Computed values

formula  space group  case  theory  remark  result  measured
RuNiAl  P3m1  on the lattice of CoNiAl  r2SCAN meta-GGA  -  density of states within about 0.2 eV of the Fermi energy 0.969 states/eV per atom  -
CoW  Pmma  -  WC  -  density of states within about 0.2 eV of the Fermi energy 0.830 states/eV per atom; Fermi velocity averaged over the Fermi surface 4.029 10⁵ m/s  -
L12 Ru3Nb  -  -  r2SCAN meta-GGA  -  density of states within about 0.2 eV of the Fermi energy 1.075 states/eV per atom; Fermi velocity averaged over the Fermi surface 5.002 10⁵ m/s; G_VRH 138.7 GPa; E_VRH 358.0 GPa; c11 412.0 GPa; c12 222.0 GPa  -
Ta3VC3Si  R3m  on the lattice of ZrTa3C3Si  HSE06 hybrid DFT  -  density of states within about 0.2 eV of the Fermi energy 0.461 states/eV per atom  -
SnNiCa  P4/nmm  +2% uniaxial strain along [001], other dimensions held  TPSS  -  density of states within about 0.2 eV of the Fermi energy 0.723 states/eV per atom  -
HfTa2S2Se4  P3m1  at 4 GPa  r2SCAN+D3(BJ)  -  density of states within about 0.2 eV of the Fermi energy 0.535 states/eV per atom  -
LaGa2  P6/mmm  -  r2SCAN meta-GGA  -  density of states within about 0.2 eV of the Fermi energy 0.457 states/eV per atom; Fermi velocity averaged over the Fermi surface 5.216 10⁵ m/s  -
Al3RuFe2  P4/mmm  -  r2SCAN meta-GGA  -  density of states within about 0.2 eV of the Fermi energy 0.666 states/eV per atom; spin polarization around the Fermi energy -56.93 %; highest spin moment of any atom 2.101 Bohr magnetons  -
Ni3Mg2Si Laves phase  -  -  r2SCAN meta-GGA  -  density of states within about 0.2 eV of the Fermi energy 0.374 states/eV per atom  -
Cr7Ge  Pm-3  -1% biaxial strain in the (111) plane  r2SCAN meta-GGA  -  density of states within about 0.2 eV of the Fermi energy 0.760 states/eV per atom; strain-induced change in total energy 2.702 meV per atom; average in-plane stress (tensile positive) -3.730 GPa  -
manganous sulfide (MnS)  Fm-3m  -  r2SCAN meta-GGA  not the ground state  density of states within about 0.2 eV of the Fermi energy 0.135 states/eV per atom; spin polarization around the Fermi energy 54.99 %; G_VRH 44.41 GPa; E_VRH 111.9 GPa; c11 133.6 GPa; c12 49.69 GPa  C11 143 GPa (NaCl structure), C12 74 GPa (NaCl structure)
InSc2Se  R3m  on the lattice of Sc2InS  mBEEF  -  density of states within about 0.2 eV of the Fermi energy 0.597 states/eV per atom; Fermi velocity averaged over the Fermi surface 3.565 10⁵ m/s  -
Pd3PtFe4  C2/m  -  WC  -  density of states within about 0.2 eV of the Fermi energy 0.642 states/eV per atom; spin polarization around the Fermi energy -54.09 %; highest spin moment of any atom 2.929 Bohr magnetons  -
V2CO  P6_3/mmc  +3.6% shear strain between [0001] and [1-100]  DFT-LDA  -  density of states within about 0.2 eV of the Fermi energy 0.631 states/eV per atom  -
PbW3  Pm-3n  +1.5% biaxial strain in the (111) plane, other dimensions held  r2SCAN meta-GGA  -  density of states within about 0.2 eV of the Fermi energy 0.596 states/eV per atom; strain-induced change in total energy 12.35 meV per atom; average in-plane stress (tensile positive) 7.358 GPa  -
PbHgCu2S4  I-42m  -  rSCAN  -  density of states within about 0.2 eV of the Fermi energy 0.239 states/eV per atom  -
AlMo2Co3  P4/mmm  on the lattice of Ti3Mo2Al  DFT-LDA  -  density of states within about 0.2 eV of the Fermi energy 1.541 states/eV per atom; spin polarization around the Fermi energy -38.82 %; highest spin moment of any atom 1.475 Bohr magnetons  -
VMoS2Se2  P-6m2  -  HSE06+D3(BJ)  -  density of states within about 0.2 eV of the Fermi energy 0.084 states/eV per atom; spin polarization around the Fermi energy 43.90 %; highest spin moment of any atom 1.097 Bohr magnetons  -
PbZn2Co3  P-3m1  -  DFT (PBEsol)  -  density of states within about 0.2 eV of the Fermi energy 0.514 states/eV per atom  -
NbTa3O5  Cm  on the lattice of Ta3NbN5  vdW-DF-cx  -  density of states within about 0.2 eV of the Fermi energy 0.334 states/eV per atom  -
Fe2NiZnP  P4/mmm  -  WC  not the ground state  density of states within about 0.2 eV of the Fermi energy 0.795 states/eV per atom; spin polarization around the Fermi energy -51.47 %; highest spin moment of any atom 2.099 Bohr magnetons  -
LuMg2La  Fm-3m  -  DFT-LDA  -  density of states within about 0.2 eV of the Fermi energy 1.044 states/eV per atom; Fermi velocity averaged over the Fermi surface 3.176 10⁵ m/s  -
TaRuNi2O6  R3  -  OFR2  -  density of states within about 0.2 eV of the Fermi energy 0.546 states/eV per atom; spin polarization around the Fermi energy -98.73 %; highest spin moment of any atom 1.496 Bohr magnetons  -
SnPb2BeTe4  P2/m  -  HSE06 hybrid DFT  -  density of states within about 0.2 eV of the Fermi energy 0.033 states/eV per atom  -